Simulation summary

formula, space group, theory, result
Ba2InN, Cmcm, r2SCAN+rVV10, bare Drude plasma energy 2.16 eV; smallest eigenvalue of the unscreened plasma frequency tensor 1.36 eV; lowest plasmon energy 8.98 eV; solar absorptance at zero transmittance 54 %; VLT (10 nm film) 32 %; width of the hyperbolic frequency range 0.62 eV
YNi2Ga3, Cmcm, r2SCAN, bare Drude plasma energy 3.82 eV; smallest eigenvalue of the unscreened plasma frequency tensor 3.25 eV; lowest plasmon energy 14.73 eV; solar absorptance at zero transmittance 45 %; VLT (10 nm film) 28 %; width of the hyperbolic frequency range 0.00 eV
Hf3AlB4, Pmmm, r2SCAN, bare Drude plasma energy 3.68 eV; smallest eigenvalue of the unscreened plasma frequency tensor 3.23 eV; lowest plasmon energy 20.93 eV; solar absorptance at zero transmittance 47 %; VLT (10 nm film) 24 %; width of the hyperbolic frequency range 0.00 eV
VMn2Fe, F-43m, r2SCAN, bare Drude plasma energy 5.11 eV; lowest plasmon energy 8.82 eV; solar absorptance at zero transmittance 45 %; VLT (10 nm film) 23 %; mean imaginary part of the interband dielectric function from 800 to 2500 nm 16
SrCuAgSn2, I-4m2, r2SCAN, bare Drude plasma energy 5.54 eV; smallest eigenvalue of the unscreened plasma frequency tensor 5.02 eV; lowest plasmon energy 12.03 eV; solar absorptance at zero transmittance 45 %; VLT (10 nm film) 34 %; width of the hyperbolic frequency range 0.00 eV
FeZnAl2, P4/mmm, r2SCAN, bare Drude plasma energy 4.42 eV; smallest eigenvalue of the unscreened plasma frequency tensor 4.08 eV; lowest plasmon energy 17.93 eV; solar absorptance at zero transmittance 40 %; VLT (10 nm film) 19 %; width of the hyperbolic frequency range 0.00 eV
SrPt2InSb, P21/m, r2SCAN, bare Drude plasma energy 4.51 eV; smallest eigenvalue of the unscreened plasma frequency tensor 3.99 eV; lowest plasmon energy 12.49 eV; localised surface plasmon Q factor (−ε1/ε2) for 633 nm light 0.43; solar absorptance at zero transmittance 39 %; VLT (10 nm film) 36 %
Ca2La2Pt3, R-3m, r2SCAN, bare Drude plasma energy 3.59 eV; smallest eigenvalue of the unscreened plasma frequency tensor 3.09 eV; lowest plasmon energy 10.98 eV; localised surface plasmon Q factor (−ε1/ε2) for 633 nm light 0.13; solar absorptance at zero transmittance 47 %; VLT (10 nm film) 42 %
ScTiCo, P4/nmm, r2SCAN, bare Drude plasma energy 3.28 eV; smallest eigenvalue of the unscreened plasma frequency tensor 3.06 eV; lowest plasmon energy 14.07 eV; solar absorptance at zero transmittance 47 %; VLT (10 nm film) 29 %; width of the hyperbolic frequency range 0.00 eV
NdIrP, I41md, r2SCAN, bare Drude plasma energy 3.46 eV; smallest eigenvalue of the unscreened plasma frequency tensor 3.15 eV; lowest plasmon energy 16.21 eV; solar absorptance at zero transmittance 49 %; VLT (10 nm film) 27 %; width of the hyperbolic frequency range 0.00 eV
BaRhGe, P21/c, r2SCAN, bare Drude plasma energy 1.72 eV; smallest eigenvalue of the unscreened plasma frequency tensor 1.11 eV; lowest plasmon energy 10.66 eV; solar absorptance at zero transmittance 54 %; VLT (10 nm film) 40 %; width of the hyperbolic frequency range 0.00 eV
Sr2Rh4GaSn3, P-4m2, r2SCAN, bare Drude plasma energy 3.95 eV; smallest eigenvalue of the unscreened plasma frequency tensor 3.08 eV; lowest plasmon energy 12.36 eV; localised surface plasmon Q factor (−ε1/ε2) for 633 nm light 0.43; solar absorptance at zero transmittance 37 %; VLT (10 nm film) 33 %
LaMg6In6, Immm, r2SCAN, bare Drude plasma energy 4.50 eV; smallest eigenvalue of the unscreened plasma frequency tensor 3.94 eV; lowest plasmon energy 11.41 eV; localised surface plasmon Q factor (−ε1/ε2) for 633 nm light 0.61; solar absorptance at zero transmittance 26 %; VLT (10 nm film) 15 %
orthorhombic NiGe, Pnma, r2SCAN, bare Drude plasma energy 5.13 eV; smallest eigenvalue of the unscreened plasma frequency tensor 4.61 eV; lowest plasmon energy 19.00 eV; solar absorptance at zero transmittance 44 %; VLT (10 nm film) 21 %; width of the hyperbolic frequency range 0.00 eV
YNi4Al, Cmmm, r2SCAN, bare Drude plasma energy 4.01 eV; smallest eigenvalue of the unscreened plasma frequency tensor 3.85 eV; lowest plasmon energy 14.49 eV; localised surface plasmon Q factor (−ε1/ε2) for 633 nm light 0.41; solar absorptance at zero transmittance 35 %; VLT (10 nm film) 26 %
Ba2In3Ge, Pmm2, r2SCAN, bare Drude plasma energy 2.57 eV; smallest eigenvalue of the unscreened plasma frequency tensor 2.34 eV; lowest plasmon energy 10.33 eV; solar absorptance at zero transmittance 55 %; VLT (10 nm film) 33 %; width of the hyperbolic frequency range 0.00 eV